Crystal & Space group & lab value & Theory & Reuss bulk modulus at 300 K by r2SCAN+U [GPa] \\
\hline
BaMoO3 & P4/mmm & - & r2SCAN+U, Reuss's bound at 300 K & 165.7 \\
FeBeSiO$_{4}$ & #148 & - & r2SCAN+U, Reuss's bound at 300 K & 121.7 \\
Fe$_{3}$Be$_{4}$Zn$_{5}$Si$_{6}$O$_{24}$ & #1 & - & r2SCAN+U, Reuss's bound at 300 K & 138.4 \\
Ni15Ti4O24 & P-3m1 & - & r2SCAN+U, Reuss's bound at 300 K & 186.4 \\
orthorhombic WO2 & Pnma & - & r2SCAN+U, Reuss's bound at 300 K & 223.9 \\
BaSrTh2V4O12 & Pm & - & r2SCAN+U, Reuss's bound at 300 K & 162.3 \\
TiMn$_{2}$O$_{6}$ & #136 & - & r2SCAN+U, Reuss's bound at 300 K & 229.9 \\
TiPt$_{2}$O$_{6}$ & #62 & - & r2SCAN+U, Reuss's bound at 300 K & 103.3 \\
Sr6Ni5O15 & R32 & - & r2SCAN+U, Reuss's bound at 300 K & 108.6 \\
CuCrO2 & P63/mmc & CuCrO2 (delafossite, R-3m): bulk modulus = 156 GPa (powder, 298 K, 3rd-order Birch-Murnaghan fit, high-pressure XRD) & r2SCAN+U, Reuss's bound at 300 K & 153.7 \\
Ac2Cu2O5 & Pbam & - & r2SCAN+U, Reuss's bound at 300 K & 128.7 \\
Mo$_{2}$Si$_{2}$O$_{7}$ & #14 & - & r2SCAN+U, Reuss's bound at 300 K & 162.4 \\